Simulation summary

formula & symmetry & system & method & remark & result \\
\hline
Mg4Au3Ga & P4/mmm & (110) surface, 11.6 Å film & DFT (LDA) & - & work function φ 4.31 eV \\
β-CuSe & - & Se-site Br (4-fold site), 1 in 18 & PET-OMat-S (machine-learned potential) & - & substitution energy -0.01 eV \\
rhombohedral ScZr$_2$Rh$_4$Zn & R$\bar{3}$m & - & PET-MAD-S 1.6 (machine-learned potential) & doubtful: the cell is unstable against strain in DFT & c$_{11}$ 222.0 GPa; c$_{12}$ 129.6 GPa; c$_{13}$ 111.8 GPa; c$_{33}$ 241.6 GPa; c$_{44}$ 8.10 GPa \\
AlB2-type ZrB$_2$ & - & Zr-site Pb, 1 in 8 & DFT (LDA) & - & DOS within ~0.4 eV of E$_F$ 0.153 states/eV per atom \\
trigonal PbZnSeTe & P3m1 & 2D form, 2 layers & rVV10 & - & average electron effective mass 0.07 m_e \\
Sc8Cd3Ag & C2/m & - & DFT (r2SCAN) & - & average distance from Cd to its 12 nearest neighbors 3.137 angstrom; average distance from Ag to its 12 nearest neighbors 3.121 angstrom \\
monoclinic Zr$_5$N$_5$O$_2$ & C2/m & neutral Zr monovacancy (next to 4 N and 2 O), 36-atom cell & DFT-PBEsol & doubtful: the average over energy may be far from the value at the Fermi level itself, and can even change the other way & DOS within ~0.4 eV of E$_F$ 0.150 states/eV per atom \\
tetragonal RbNaS & P4/nmm & - & DD-RSH-CAM & - & calculated largest energy gap near the Fermi level 4.401 eV; calculated energy of the lowest unoccupied state relative to the highest occupied state 4.401 eV \\